Simulation summary

Q: What does transition-state theory on r2SCAN+rVV10 give for the reaction Ru(EtCp)2 → C14H17Ru* + H* (by C-H scission, on the surface's metal atoms; Ru(EtCp)2 = bis(ethylcyclopentadienyl)ruthenium) at a full inhibitor layer of 1-octanethiol (bound by OctSH → C8H17S* + ½ H2; 5.6 per nm²) on clean TiN(100) surface (10 Pa gas pressure, 1.78 nm² cell) (remark: not checked against measurements; from a constrained structure, not a true saddle; with estimated vibrations)?
A: The decadic logarithm of the reaction probability per incident molecule at 250 °C is -67.4.